Simulation summary

h-boron nitride, C_{B}-H_{i}, at the measured lattice, charge +1, spin 1/2, about C3v symmetry, nucleus: B with 3 N at 1.44 to 1.47 Å, 2.37 Å from the atom with the most spin, mean of 3 alike by DD-PBE0 on HSE06 geometries (remark: this charge is never the stable one) => ¹¹B isotropic HFCC -2.80 MHz, dipolar hyperfine coupling T of ¹¹B (A∥ = a_iso + 2T) 0.76 MHz, e²qQ/h for ¹¹B 3.72 MHz, integrated spin magnetization in the atom's Voronoi volume 0.003 electrons